Computed values

low-density a-InGaZnO4 (ρ = 5.24 g/cm³), O atom (neighbours Ga at 1.88 Å (which has 4 O), Ga at 1.92 Å (5 O), In at 2.11 Å (4 O); 3.41 Å from the defect) at an O vacancy (charge 0; the missing O was bonded to 2 In and 2 Zn; nearest metals In at 1.8 Å, In at 2.2 Å, Zn at 2.5 Å and Zn at 2.6 Å), broadened by 1 eV, energy scale aligned to the experimental peak of ZnO
functional: r2SCAN with a full core hole
remark: such values missed their lab check; a learned potential made the glass
peak energy of the O K-edge absorption (5th of 5 peaks): 547.4 eV